Computed values

Task: estimate the DD-RSH-CAM with spin-orbit coupling result for Cs2BeSiTe4 (space group C2, monoclinic).
Answer: computed DD-RSH-CAM direct–fundamental gap difference Eg,dir − Eg 0.11 eV

Task: estimate the DD-RSH-CAM result for Li2MgC3 (space group P-4n2, tetragonal).
Answer: computed DD-RSH-CAM direct–fundamental gap difference Eg,dir − Eg 0.80 eV

Q: What does DD-RSH-CAM with spin-orbit coupling give for ZnBe2O3 (space group Cmc2_1, orthorhombic)?
A: The computed DD-RSH-CAM direct–fundamental gap difference Eg,dir − Eg is 0.00 eV.

Q: What does DD-RSH-CAM give for Ca6Dy4As6S3 (space group C2/m, monoclinic) (remark: 4f levels left out)?
A: The computed DD-RSH-CAM direct–fundamental gap difference Eg,dir − Eg is 0.10 eV.

Q: What does DD-RSH-CAM give for Li6Ca3MgP2N8 (space group P1)?
A: The computed DD-RSH-CAM direct–fundamental gap difference Eg,dir − Eg is 0.14 eV.

Task: estimate the DD-RSH-CAM with spin-orbit coupling result for RbAgZrSeS2 (space group P2_1/m, monoclinic).
Answer: computed DD-RSH-CAM direct–fundamental gap difference Eg,dir − Eg 0.08 eV

Task: estimate the DD-RSH-CAM with spin-orbit coupling result for Zn4Ti3Ge3O16 (space group P-1, triclinic).
Answer: computed DD-RSH-CAM direct–fundamental gap difference Eg,dir − Eg 0.18 eV

Q: What does DD-RSH-CAM with spin-orbit coupling give for AgIn2PN4 (space group Pmn2_1, orthorhombic)?
A: The computed DD-RSH-CAM direct–fundamental gap difference Eg,dir − Eg is 0.59 eV.

Q: What does DD-RSH-CAM with spin-orbit coupling give for PbPtTeO6 (space group P-31c)?
A: The computed DD-RSH-CAM direct–fundamental gap difference Eg,dir − Eg is 0.13 eV.

Task: estimate the DD-RSH-CAM with spin-orbit coupling result for Sc2TeSe2 (space group R-3m, rhombohedral).
Answer: computed DD-RSH-CAM direct–fundamental gap difference Eg,dir − Eg 0.92 eV

Task: estimate the DD-RSH-CAM with spin-orbit coupling result for BaLu2Hf4S12 (space group P-1, triclinic).
Answer: computed DD-RSH-CAM direct–fundamental gap difference Eg,dir − Eg 0.52 eV

Task: estimate the DD-RSH-CAM result for Si3CO4 (space group Cmcm, orthorhombic).
Answer: computed DD-RSH-CAM direct–fundamental gap difference Eg,dir − Eg 0.02 eV

Task: estimate the DD-RSH-CAM with spin-orbit coupling result for AlTaO4 (space group P2/c).
Answer: computed DD-RSH-CAM direct–fundamental gap difference Eg,dir − Eg 0.25 eV

Task: estimate the DD-RSH-CAM with spin-orbit coupling result for AgMg2InO4 (space group P-3m1, trigonal).
Answer: computed DD-RSH-CAM direct–fundamental gap difference Eg,dir − Eg 1.01 eV

Task: estimate the DD-RSH-CAM result for CsNdS2 (space group R-3m) (remark: 4f levels left out).
Answer: computed DD-RSH-CAM direct–fundamental gap difference Eg,dir − Eg 0.43 eV

Task: estimate the DD-RSH-CAM with spin-orbit coupling result for As2O5 (space group C2/c).
Answer: computed DD-RSH-CAM direct–fundamental gap difference Eg,dir − Eg 0.01 eV